Simulation summary

rev-vdW-DF2 gives Au4P2S6 in P-1 a theoretical density of 6.33 g/cm^3.
DFT-r2SCAN gives RhSn$_{4}$ in C2/m, no. 12 a theoretical density of 7.88 g/cm^3, an E$_{hull}$ (compound itself excluded from the hull) of 74 meV atom⁻¹, a cohesive energy E$_{c}$ of 3.87 eV/atom and a total density of states (TDOS) at E$_{F}$ of 0.50 per eV per atom.
r2SCAN+U gives Ba$_{3}$Fe$_{2}$O$_{7}$ in I4/mmm, no. 139 a theoretical density of 6.30 g/cm^3, an E$_{hull}$ (compound itself excluded from the hull) of 19 meV atom⁻¹ and a total density of states (TDOS) at E$_{F}$ of 0.18 per eV per atom.
DFT-r2SCAN predicts that ordered Ta$_{0.5}$Nb$_{0.5}$C in R-3m, no. 166 has a theoretical density of 11.06 g/cm^3, an E$_{hull}$ (compound itself excluded from the hull) of -4 meV atom⁻¹, a cohesive energy E$_{c}$ of 8.07 eV/atom and a total density of states (TDOS) at E$_{F}$ of 0.33 per eV per atom.
r2SCAN+rVV10 predicts that CuCl$_{4}$ in P2$_{1}$/c, no. 14 has a theoretical density of 2.88 g/cm^3 and a cohesive energy E$_{c}$ of 2.39 eV/atom.
r2SCAN+D4 predicts that AsOCl$_{3}$ in P2$_{1}$/m, no. 11 has a theoretical density of 2.43 g/cm^3.
r2SCAN+rVV10 gives Cs$_{2}$Ba$_{3}$S$_{4}$ in C2/m, no. 12 a theoretical density of 3.72 g/cm^3, an E$_{hull}$ (compound itself excluded from the hull) of 107 meV atom⁻¹ and a cohesive energy E$_{c}$ of 4.23 eV/atom.
DFT-r2SCAN predicts that CsCl-type sodium chloride has a theoretical density of 2.34 g/cm^3, an E$_{hull}$ (compound itself excluded from the hull) of 160 meV atom⁻¹ and a cohesive energy E$_{c}$ of 3.12 eV/atom. Experimentally, NaCl (halite, Fm-3m) has a density of 2.17 g/cm³ (298 K). Experimentally, NaCl (rock-salt, Fm-3m) has a cohesive energy of 3.25 eV per atom.
DFT-PBE gives lithium iron(III) oxide (LiFeO$_{2}$) in P-4m2, no. 115 a theoretical density of 3.59 g/cm^3, an E$_{hull}$ (compound itself excluded from the hull) of 13 meV atom⁻¹ and a cohesive energy E$_{c}$ of 4.84 eV/atom. In experiments on LiFeO2 (cubic, Fm-3m), the density is 4.368 g/cm³ (single crystal).
DFT-r2SCAN predicts that Cs4NiFe3O8 in P-4 has a theoretical density of 5.06 g/cm^3 and a cohesive energy E$_{c}$ of 4.41 eV/atom.
r2SCAN+U predicts that distorted trirutile CrTa$_{2}$O$_{6}$ has a theoretical density of 8.09 g/cm^3 and an E$_{hull}$ (compound itself excluded from the hull) of 22 meV atom⁻¹.
DFT-r2SCAN predicts that KZrF$_{5}$ in I-4m2, no. 119 has a theoretical density of 2.53 g/cm^3, an E$_{hull}$ (compound itself excluded from the hull) of 106 meV atom⁻¹ and a cohesive energy E$_{c}$ of 5.30 eV/atom.
DFT-r2SCAN predicts that MnO(OH)·H$_{2}$O in P2$_{1}$, no. 4 has a theoretical density of 3.29 g/cm^3, an E$_{hull}$ (compound itself excluded from the hull) of 33 meV atom⁻¹ and a cohesive energy E$_{c}$ of 4.07 eV/atom.
DFT-PBE gives GdMgTl in P6$_{3}$/mmc, no. 194 a theoretical density of 8.17 g/cm^3, an E$_{hull}$ (compound itself excluded from the hull) of 38 meV atom⁻¹, a cohesive energy E$_{c}$ of 2.70 eV/atom and a total density of states (TDOS) at E$_{F}$ of 0.67 per eV per atom.
DFT-r2SCAN gives LaCu$_{4}$Zn$_{2}$ in I4/mmm, no. 139 a theoretical density of 8.11 g/cm^3, a cohesive energy E$_{c}$ of 3.41 eV/atom and a total density of states (TDOS) at E$_{F}$ of 0.407 per eV per atom.
r2SCAN+rVV10 gives Ga$_{2}$SeS$_{2}$ in R3m, no. 160 a theoretical density of 4.43 g/cm^3, an E$_{hull}$ (compound itself excluded from the hull) of 67 meV atom⁻¹ and a cohesive energy E$_{c}$ of 3.69 eV/atom.